Simulation summary

When the second intermediate in the aqueous cleavage of the Ge-O bond of Ge(OH)3-OSi(OH)3 (a cluster model of SiGe's oxide) by HF (3 further explicit waters, etchant at 1 mol/L, associative path; at this point: adduct) is calculated with B3LYP-D4/C-PCM, the Ge–O distance to the leaving group is 2.042 angstrom, the length of the new Ge-F bond is 1.826 angstrom and the angle between the newly formed bond and the leaving-group bond is 179 degrees.

We ran B3LYP-D4/C-PCM on the first intermediate in the aqueous cleavage of the Ge-O bond of GeF3-OGe(OH)3 (a cluster model of GeO2) by HF (3 further explicit waters, etchant at 1 mol/L, associative path; at this point: adduct) and found that its Ge–O distance to the leaving group is 1.775 angstrom.

When TS1 for Ge–O bond cleavage in GeCl2(OH)-OGeH3 (GeO2 cluster model) by aqueous OH⁻ (3 further explicit waters, etchant at 1 mol/L, associative path; at this point: Ge-O forms and 2 H transfers) is calculated with B3LYP-D4/C-PCM, the Ge–O distance to the leaving group is 1.774 angstrom, the magnitude of the unstable-mode frequency is 712 1/cm, the germanium–oxygen separation along the forming bond is 2.213 angstrom and the angle between the forming bond and the leaving-group bond is 81 degrees.

When gaseous Ge(OMe)⁺ (singlet, cation of: methoxogermanium) is calculated with ωB97X-D3(BJ), the distance between the germanium and oxygen atoms is 1.658 angstrom.

We ran B3LYP-D4/C-PCM on the GeO2 model cluster Ge(OH)3-OGeH3 at the first transition state of its germanium–oxygen bond cleavage by H3PO4 in aqueous medium (3 further explicit waters, etchant at 1 mol/L, associative path; at this point: Ge-O forms) and found that its Ge–O distance to the leaving group is 1.792 angstrom, its magnitude of the unstable-mode frequency is 86 1/cm, its germanium–oxygen separation along the forming bond is 2.453 angstrom and its angle between the forming bond and the leaving-group bond is 82 degrees.

When gaseous Ge(OH)(Me-amd) (name: (N,N'-dimethylacetamidinato)(hydroxo)germanium) is calculated with ωB97X-D3(BJ), the distance between the germanium and oxygen atoms is 1.806 angstrom, the Ge–N distance (center to ligand) is 2.064 angstrom, the θ_N-Ge-N is 63 degrees and the bond angle ∠(N–Ge–O) is 99 degrees.

We ran B3LYP-D4/C-PCM on the first transition state in the aqueous cleavage of the Ge-O bond of Ge(OH)F2-OGe(OH)3 (a cluster model of GeO2) by acid hydrolysis with H3O⁺ (3 further explicit waters, etchant at 1 mol/L, associative path; at this point: Ge-O forms) and found that its Ge–O distance to the leaving group is 1.743 angstrom, its magnitude of the unstable-mode frequency is 47 1/cm, its germanium–oxygen separation along the forming bond is 2.975 angstrom and its angle between the forming bond and the leaving-group bond is 77 degrees.

We ran B3LYP-D4/C-PCM on the second transition state in the aqueous cleavage of the Ge-O bond of GeCl2(OH)-OGeH3 (a cluster model of GeO2) by OH⁻ (3 further explicit waters, etchant at 1 mol/L, associative path; at this point: Ge-O forms) and found that its Ge–O distance to the leaving group is 1.826 angstrom, its magnitude of the unstable-mode frequency is 88 1/cm, its germanium–oxygen separation along the forming bond is 2.623 angstrom and its angle between the forming bond and the leaving-group bond is 83 degrees.

When TS3 (Ge(OH)F2-OGe(OH)3 + HCl, Ge–O cleavage path, GeO2 cluster model, aq.) (3 further explicit waters, etchant at 1 mol/L, its parts already together, associative path; at this point: 2 H transfers) is calculated with B3LYP-D4/C-PCM, the Ge–O distance to the leaving group is 1.946 angstrom and the magnitude of the unstable-mode frequency is 482 1/cm.

When the second intermediate in the aqueous cleavage of the Ge-O bond of Ge(OH)3-OSiH3 (a cluster model of SiGe's oxide) by water (3 further explicit waters, in pure water, associative path; at this point: adduct) is calculated with B3LYP-D4/C-PCM, the Ge–O distance to the leaving group is 1.881 angstrom.

When gaseous Ge(OEt)⁻ (triplet, anion of: ethoxogermanium) is calculated with ωB97X-D3(BJ), the distance between the germanium and oxygen atoms is 1.892 angstrom.

We ran B3LYP-D4/C-PCM on the first transition state in the aqueous cleavage of the Ge-O bond of Ge(OGeH3)(OH)2-OGeH3 (a cluster model of GeO2) by H2O2 (keeping its O-O bond) (3 further explicit waters, etchant at 1 mol/L, associative path; at this point: Ge-O forms and 3 H transfers) and found that its Ge–O distance to the leaving group is 1.809 angstrom, its magnitude of the unstable-mode frequency is 574 1/cm, its germanium–oxygen separation along the forming bond is 1.964 angstrom and its angle between the forming bond and the leaving-group bond is 89 degrees.

We ran B3LYP-D4/C-PCM on the third intermediate in the aqueous cleavage of the Ge-O bond of Ge(OH)3-OSi(OH)3 (a cluster model of SiGe's oxide) by water (3 further explicit waters, in pure water, associative path; at this point: adduct) and found that its Ge–O distance to the leaving group is 2.109 angstrom.

We ran B3LYP-D4/C-PCM on the second intermediate in the aqueous cleavage of the Ge-O bond of Ge(OH)3-OSi(OH)3 (a cluster model of SiGe's oxide) by water (3 further explicit waters, in pure water, associative path; at this point: adduct) and found that its Ge–O distance to the leaving group is 1.895 angstrom.

When the second transition state (TS2) on the pathway in which H2PO4⁻ attacks Ge(OH)3-OGe(OH)3 (a cluster representing GeO2) in water and breaks its Ge–O bond (3 further explicit waters, etchant at 1 mol/L, associative path; at this point: H transfer) is calculated with B3LYP-D4/C-PCM, the Ge–O distance to the leaving group is 2.001 angstrom and the magnitude of the unstable-mode frequency is 640 1/cm.

We ran B3LYP-D4/C-PCM on the fourth transition state in the aqueous cleavage of the Ge-O bond of Ge(OH)2F-OSiH3 (a cluster model of SiGe's oxide) by HF (3 further explicit waters, etchant at 1 mol/L, associative path; at this point: H transfer) and found that its Ge–O distance to the leaving group is 1.937 angstrom and its magnitude of the unstable-mode frequency is 517 1/cm.